First-principles data

LAK with a full core hole on r²SCAN geometries run on InGaZnO₄ in the amorphous state, O atom (neighbours Ga at 1.91 Å (which has 4 O), Zn at 1.93 Å (4 O), Zn at 2.13 Å (4 O), In at 2.18 Å (3 O); 2.52 Å from the defect) at an O vacancy (charge 0; the missing O was bonded to 3 In and 1 Zn; nearest metals In at 1.3 Å, In at 2.1 Å, Zn at 2.2 Å, In at 2.9 Å and Ga at 3.0 Å), broadening = 1 eV, energy calibrated to expt. ZnO peak (remark: not checked against measurements; a learned potential made the glass) finished: peak cross-section of the O K-edge absorption (1st of 2 peaks) = 1.02 Mb, peak cross-section of the O K-edge absorption (2nd of 2 peaks) = 1.08 Mb
optB88-vdW on rev-vdW-DF2 geometries run on (0001) face of α-quartz (SiO₂) carrying 9.7 geminal silanol groups per square nanometre, ordered monolayer of the aminosilane C8H21NSi (O-H* + R-SiMe2(NMe2) → O-SiMe2R* + HNMe2, R = butyl), coverage 1.95 molecules nm⁻², 2 per surface cell (remark: this kind of calculation missed its lab check; such changes were mostly too negative) finished: change in work function on coating (the step in the vacuum level, with no band bending) = -0.85 eV